Computed values

1. W(CH3)6 + Zn(C2H5)2 → W(C2H5)(CH3)5 + Zn(C2H5)(CH3) ligand-exchange transition state in the gas phase, singlet path, step 1 of 2: ωB97X-D3(BJ) scissile W–C bond distance 2.21 Å, W-C Mayer bond order (bond broken by the reaction) 1.02, scissile Zn–C bond distance 1.98 Å, Zn-C Mayer bond order (bond broken by the reaction) 0.90, tungsten–carbon distance for the bond that the reaction forms 3.38 Å, W-C Mayer bond order (bond formed by the reaction) 0.11
2. gas-phase ligand exchange between W(CH3)6 and GeH4 to form WH(CH3)5 and GeH3CH3: ωB97X-D3(BJ) distance between the W and C atoms of the reacting bond in the first reactant 2.13 Å, Mayer bond index for the W-C bond that reacts in the first reactant 1.09, net charge on the W atom in reactant 1 by Hirshfeld partitioning 0.64 e, length of the germanium–hydrogen bond that reacts in the second reactant 1.53 Å, Mayer bond order in reactant 2 of the Ge–H bond involved in the reaction 0.96, Hirshfeld charge on Ge in the second reactant 0.24 e
3. gas-phase ligand exchange between WOF4 and In(CH3)3 to form WO(CH3)F3 and In(CH3)2F: ωB97X-D3(BJ) interatomic distance R(W-C) of the newly created bond in the first product 2.11 Å, Mayer bond order of the new W-C bond in the first product 1.05, Hirshfeld stockholder charge on the first product's tungsten atom 0.92 e, length of the new indium–fluorine bond in the second reaction product 1.98 Å, second-product Mayer bond order for the newly created In–F bond 0.78, Hirshfeld charge on In in the second product 0.68 e